Crystal  Case  Theory  Remark  Transition level above valence band (+4/+2) [eV]  Transition level above valence band (+2/0) [eV]
an extra Ge atom in amorphous Zr2Al2O7  mean over cells' lowest sites  r2SCAN meta-GGA  not checked against measurements; a learned potential made the glass  2.04  3.10